Computed values

Task: estimate the r²SCAN result for a-B<sub>0.66</sub>Mg<sub>0.19</sub>Al<sub>0.15</sub>O<sub>1.41</sub> (remark: a learned potential made the glass).
Answer: static relative permittivity 5.22

Q: What does a learned potential give for amorphous As27Ge18Si13S37.4Se4.6?
A: The density is 3.203 g cm⁻³, the atomic density is 36.67 atoms/nm³ and the average number of nearest neighbors per atom is 2.869.

Task: estimate the r2SCAN with HSE06's shift result for a-Si<sub>0.29</sub>S<sub>0.24</sub>Se<sub>0.24</sub>Ge<sub>0.23</sub> (remark: a learned potential made the glass).
Answer: real part of the refractive index at 1550 nm 2.741

Task: estimate the HSE06 result for a-Te<sub>0.344</sub>Ge<sub>0.31</sub>As<sub>0.27</sub>Se<sub>0.076</sub> (remark: a learned potential made the glass).
Answer: computed E<sub>g</sub> excluding tail states 1.40 eV

Task: estimate the r2SCAN+rVV10 result for amorphous boron-carbon-nitrogen-hydrogen (10 at.% B, 56 at.% C, 8 at.% N and 26 at.% H, mass density 2.600 g cm⁻³) (remark: a learned potential made the glass).
Answer: Young's modulus 388 GPa, average number of nearest neighbors per atom 3.53, mean bond distance 1.497 Å, E<sub>form</sub> 0.227 eV atom⁻¹ and P 20 GPa

Task: estimate the a learned potential result for amorphous Si20Se80.
Answer: density 3.480 g cm⁻³, atomic density 30.46 atoms/nm³ and average number of nearest neighbors per atom 2.402

Q: What does r2SCAN with HSE06's shift give for a-Te<sub>0.39</sub>Si<sub>0.3</sub>Se<sub>0.16</sub>Ge<sub>0.15</sub> (remark: a learned potential made the glass; this method failed a lab check: Tauc gap, between like materials)?
A: The computed Tauc-plot optical bandgap is 1.11 eV.

Task: estimate the r2SCAN with HSE06's shift result for amorphous hafnium aluminum oxynitride (Hf<sub>0.57</sub>Al<sub>0.43</sub>O<sub>1.276</sub>N<sub>0.339</sub>) (remark: a learned potential made the glass).
Answer: computed Tauc-plot optical bandgap 4.20 eV and real part of the refractive index at 633 nm 2.092

Task: estimate the a learned potential result for a-Te<sub>0.344</sub>As<sub>0.3</sub>Ge<sub>0.18</sub>Si<sub>0.1</sub>Se<sub>0.076</sub>.
Answer: density 4.765 g cm⁻³, atomic density 32.50 atoms/nm³ and average number of nearest neighbors per atom 2.899

Q: What does r2SCAN+rVV10 give for a-Nb<sub>0.07</sub>W<sub>0.05</sub>Te<sub>0.88</sub>O<sub>2.08</sub> (remark: a learned potential made the glass)?
A: The density is 5.575 g cm⁻³, the Young's modulus is 46.8 GPa, the average cation coordination number is 4.24, the mean bond distance is 1.959 Å and the E<sub>form</sub> is -1.31 eV atom⁻¹.

Task: estimate the r2SCAN+rVV10 result for a-Hf<sub>0.82</sub>Sc<sub>0.18</sub>O<sub>1.91</sub> (remark: a learned potential made the glass).
Answer: density 8.464 g cm⁻³, Young's modulus 133 GPa, average cation coordination number 6.29, mean bond distance 2.099 Å and E<sub>form</sub> -3.74 eV atom⁻¹

Q: What does r2SCAN+rVV10 give for a-Hf<sub>0.54</sub>Ta<sub>0.25</sub>La<sub>0.21</sub>O<sub>2.02</sub> (remark: a learned potential made the glass)?
A: The density is 8.417 g cm⁻³, the Young's modulus is 115 GPa, the average cation coordination number is 6.45, the mean bond distance is 2.176 Å and the E<sub>form</sub> is -3.57 eV atom⁻¹.